Computed values

With LAK on r²SCAN geometries, we obtain for an O atom (bonded to 3 In and 1 Ga at 2.11 to 2.23 Å) in InGaZnO$_4$ (amorphous, low density, 5.53 g/cm³) (defect-free, quenched sample 8) (remark: such values missed their lab check; a learned potential made the glass) a quadrupole coupling C_Q of ¹⁷O of -2.05 MHz.